third first-order saddle point in the H2O2-driven aqueous oxidation of the Ga-P bond of the GaP cluster model Ga(OH)2(H2O)-PH2, no further explicit waters, etchant at 1 mol/L, multistep oxidation; at this point: P-O forms, Ga-P breaks, O-O breaks and H transfer | B3LYP-D4/C-PCM | d(Ga–P) for the bond to the leaving group 2.896 Å | absolute value of the imaginary frequency 562 cm^-1